We ran PBEsol+SOC on orthorhombic Mn-Co-Sn compound Mn2CoSn3 in Cmmm, #65 and found that its largest orbital moment on one atom, in size is 0.061 μB.
We ran PBEsol+SOC on Pr2Mn4Si3Ge in Amm2 and found that its largest orbital moment on one atom, in size is 1.466 μB.